Computed values

Crystal, Space group, System, Theory, Theoretical width of the largest electronic gap close to EF [eV], Theoretical gap between the highest occupied and lowest unoccupied levels [eV], Maximum local spin moment [μ_B]
Cd7Se5Te2, "I-4m2, No. 119", "neutral antisite cadmium on the tellurium sublattice, 28 atoms/cell", DFT-HSE06, 0.771, 0.038, 0.043